DFT results

Calculations on HfZrO4 (P-4m2) with PW91 yield a computed direct gap E_g,dir of 4.347 eV.
With PBE, we obtain for PbPt6Sb (P4/mmm) (ε_[110] = +0.75%, uniaxial) a unit-cell parameter a of 4.127 Å, a cell length c of 8.139 Å, a ρ_calc of 17.96 g/cm3, an average nearest-neighbor distance ⟨d_NN⟩ of 2.869 Å, a min. Pt–1NN distance of 2.857 Å and a d_max from Pt to its first coordination shell of 2.940 Å.
With PBEsol, we obtain for ordered Mg0.2Zn0.8Se0.4Te0.6 (I-4m2) a mean atomic volume of 26.4 Å^3/atom.
With PBE, we obtain for Sc4In3N7 (C2/m) (+1% uniaxial strain along [010]) a computed direct gap E_g,dir of 1.690 eV.